Crystal	Symmetry	System	Functional	Remark	Formation energy [eV]
Pt2Se3Te	P1	neutral Pt vacancy (next to 3 Se and 3 Te), 36-atom cell, from the pure elements	MACE-MPA-0 (machine-learned potential)	doubtful: it includes the strain energy of another functional's geometry	1.98
trigonal lithium ytterbium copper phosphide (LiYbCu2P2)	P-3m1	neutral P antisite on the Cu site (PCu), vs. pure elements, 24 atoms/cell	DFT-r2SCAN	doubtful	1.86
Ca4Sn3GeN8	R-3m	neutral Ca vacancy (site 1 of 2), 32-atom cell, from the pure elements	DFT-r2SCAN	-	5.59
triclinic Sn3Ge4Si5	P1	neutral Ge-site vacancy (VGe) (site 4 of 4), vs. pure elements, 24 atoms/cell	PET-OMAD-S (machine-learned potential)	-	1.65
rhombohedral magnesium mercury zinc sulfide (MgHg2Zn2S5)	R3m	neutral S-site vacancy (VS) (site 1 of 5), vs. pure elements, 30 atoms/cell	DFT-PBEsol	-	2.20
Sc2CF2	-	neutral Sc-site vacancy (VSc) in a sheet, vs. pure elements, 35 atoms/cell	SevenNet-l3i5 (machine-learned potential)	-	4.71
V12CuGe3	Pmmm	neutral V vacancy (site 5 of 5), 32-atom cell, from the pure elements	DFT-PBEsol	-	2.15
tetragonal Ca8As5Se	I-4	neutral As self-interstitial (As_i), vs. pure elements, 28 atoms/cell	DFT-r2SCAN	-	0.95
Zr2TiMo3N6	P312	neutral Mo vacancy (site 2 of 3), 36-atom cell, from the pure elements	DFT-HSE06	doubtful: it includes the strain energy of another functional's geometry	3.08
triclinic Y6As2SbBi3	P-1	neutral Y-site vacancy (VY) (next to 3 As and 3 Bi), vs. pure elements, 36 atoms/cell	DFT-r2SCAN	-	4.88
monoclinic vanadium oxide (V2O5)	Cc	neutral He interstitial defect (He_i), supercell size: 28 atoms, chemical potential limit: V-rich	r2SCAN+D3(BJ)-ATM	-	-0.03
tetragonal Sc5Ag4In intermetallic	P4/mmm	neutral Ag-site vacancy (VAg) (site 2 of 2), vs. pure elements, 40 atoms/cell	r2SCAN+D3(BJ)	doubtful: it includes the strain energy of another functional's geometry	1.63
Rb<sub>2</sub>KAg<sub>3</sub>Sb<sub>2</sub>	R-3m, no. 166	neutral Rb antisite on the K site, 32 atoms per supercell, pure elements as reference	DFT-HSE06	doubtful: it includes the strain energy of another functional's geometry	-0.09
AgTlI2	I4/mcm	neutral Li interstitial, 32-atom cell, from the pure elements	vdW-DF-C09	doubtful: it includes the strain energy of another functional's geometry	-0.40
tetragonal yttrium gold aluminum silicide (YAu2Al4Si)	P4/nmm	neutral Au antisite on the Si site (AuSi), vs. pure elements, 32 atoms/cell	DFT-PBEsol	-	-0.26
trigonal indium gallium nitride (In2GaN3)	P31m	neutral In-site vacancy (VIn) (site 2 of 2), vs. pure elements, 36 atoms/cell	DFT-r2SCAN	-	5.90
cubic TiCoNiZn intermetallic	F-43m	neutral Ti antisite on the Co site (TiCo), vs. pure elements, 32 atoms/cell	DFT-PBEsol	-	1.29
K2CdSn	Cmcm	neutral Cd interstitial, 32-atom cell, from the pure elements	DFT-r2SCAN	-	1.14
rhombohedral Sc2Hf2Zr intermetallic	R-3m	neutral Hf self-interstitial (Hf_i), vs. pure elements, 35 atoms/cell	PET-MAD-S 1.6 (machine-learned potential)	doubtful: a label or description may not fit the structure that was computed	2.80
tetragonal AgAlGeS4	I-4	neutral S-site vacancy (VS), vs. pure elements, 35 atoms/cell	SCAN+rVV10	doubtful: it includes the strain energy of another functional's geometry	2.53
Cu2Te	C2/m	neutral Cu vacancy (11-fold site), 24-atom cell, Te-rich	PET-MAD-S 1.6 (machine-learned potential)	doubtful: it includes the strain energy of another functional's geometry	0.06
triclinic cadmium mercury zinc telluride (Cd3Hg2ZnTe6)	P1	neutral F interstitial defect (F_i), vs. pure elements, 36 atoms/cell	DFT-HSE06	doubtful: it includes the strain energy of another functional's geometry	-1.61
rhombohedral Al8PAs7	R3	neutral P self-interstitial (P_i), vs. pure elements, 64 atoms/cell	MACE-MPA-0 (machine-learned potential)	-	1.52
monoclinic V11Fe intermetallic	C2/m	neutral vanadium-site vacancy (v_V) (site 1 of 5), supercell size: 24 atoms, chemical potential limit: Fe-rich	DFT-PBEsol	-	2.42